Calculated properties

α-cristobalite SiO2(101) with 4.9 single silanols per nm², band of the bend of CH bonded to two C and Mg (mixed with the C-C stretch of CH bonded to two C and Mg; the 2nd highest in wavenumber of 4 such; 2 modes per cell) at the reacting site after the step O-SiMe3* + MgCp2 → O-Mg(C5H5)* + Si(C5H5)Me3 (earlier: SiMe3(NMe2) binds at O-H and loses NMe2 as HNMe2), 1.6 nm² cell / r²SCAN+rVV10 (remark: the product may have lower forms) / share of the named motion in the band 56 %
(2×1)-reconstructed Si(100) surface with each dimer atom capped by a single H, band of the bend of CH bonded to two C (mixed with the C-C stretch of CH bonded to two C; the 2nd highest in wavenumber of 7 such; one mode per cell) at the reacting site after the step Si-H* + CoCp2 → Si-C5H5* + CoH(C5H5), 1.2 nm² supercell / r²SCAN+rVV10 (remark: the product may have lower forms) / share of the named motion in the band 75 %